Computed values

Compound & Symmetry & Case & Theory & Result \\
\hline
Heusler InNi₂Mg & Fm3̄m & - & PBEsol & D(E) averaged from about 0.2 eV below to about 0.2 eV above EF 0.592 states/eV per atom; avg. Fermi velocity vF 5.751 10⁵ m/s; Hill shear modulus 43.41 GPa; E_VRH 116.4 GPa; elastic tensor component C11 140.7 GPa; elastic tensor component C12 112.6 GPa \\
AlB2-type TaB2 & P6/mmm & - & r²SCAN & D(E) averaged from about 0.2 eV below to about 0.2 eV above EF 0.333 states/eV per atom; avg. Fermi velocity vF 8.967 10⁵ m/s; Drude plasma energy ħω_p averaged over directions 9.327 eV; free-carrier plasma energy in the ab plane 9.197 eV; c-axis unscreened plasma energy 9.583 eV; directionally averaged resistivity–mean free path product 5.759 10⁻¹⁶ Ω m² \\
Li & Im-3m & at 3 GPa & r²SCAN & D(E) averaged from about 0.2 eV below to about 0.2 eV above EF 0.419 states/eV per atom; avg. Fermi velocity vF 9.191 10⁵ m/s \\
InTi₂C & P6₃/mmc & - & r²SCAN & D(E) averaged from about 0.2 eV below to about 0.2 eV above EF 0.291 states/eV per atom \\